cubic PtAl2 [Fm-3m], fluorite lattice, pulled along [210], free to deform laterally and in shear
functional: r2SCAN
remark: past the first instability in r2SCAN
interatomic distance for the most elongated Al–Al neighbor pair under 25% tensile strain: 3.697 Å
interatomic distance for the most elongated Al–Al neighbor pair under 27.5% tensile strain: 3.761 Å
interatomic distance for the most elongated Al–Al neighbor pair under 30% tensile strain: 3.825 Å
interatomic distance for the most elongated Al–Al neighbor pair under 32.5% tensile strain: 3.886 Å
interatomic distance for the most elongated Al–Al neighbor pair under 35% tensile strain: 3.939 Å
interatomic distance for the most elongated Al–Al neighbor pair under 37.5% tensile strain: 3.983 Å